## fluorine-doped silicate glass (SiOF) with 7 at% F (Si36F8O68 supercell), one Xe atom, transition-state structure in one cell's limiting constriction, whose centre lies 2.28 Å from the nearest atom of the undistorted network, shortest contact 3.02 Å from guest Xe to host O
r2SCAN+rVV10 results
remark: the glass is a bond-switching model
net Bader charge of the xenon atom: 0.06 e
largest single-atom displacement of the glass network: 0.75 Å
strain energy E_strain of the host glass: 0.63 eV

## reduced-density amorphous InGaZnO4 (ρ = 4.75 g cm⁻³), Zn atom (bonded to 4 O at 1.88 to 2.18 Å), defect-free, melt-quenched sample 8
r2SCAN with semicore states results
remark: such values missed their lab check; a learned potential made the glass
zinc-67 quadrupolar coupling C_Q: 44.5 MHz

## amorphous In-Ga-Zn-O (In:Ga:Zn = 1:3:6), 20 O atoms (those within 4 Å of the defect) at an O vacancy holding one H (charge -1; as H on metal; the missing O was bonded to 2 Ga and 2 Zn; nearest metals Ga at 1.3 Å, Zn at 1.8 Å, Zn at 2.0 Å, Zn at 3.1 Å and Ga at 3.6 Å)
r2SCAN results
remark: not checked against measurements; a learned potential made the glass; metals trap two of the electrons, and in HSE06 such forms are almost never as stable as charge +1; includes a lasting rearrangement of the glass; without the cell's charged background, about 0.2 eV higher per unit of positive charge
average initial-state O 1s core-level binding energy shift relative to the same atoms in the defect-free structure: -0.07 eV

## gas-phase reaction PH2(NEtMe) → PH2(NHMe) + C2H4
transition-state theory on ωB97M(2)//PBE0-D3(BJ) results
remark: not checked against measurements
log10 of the high-pressure-limit unimolecular rate constant k∞ in s⁻¹ at 200 °C: -18.9
log10 of the high-pressure-limit unimolecular rate constant k∞ in s⁻¹ at 300 °C: -13.3
log10 of the high-pressure-limit unimolecular rate constant k∞ in s⁻¹ at 400 °C: -9.3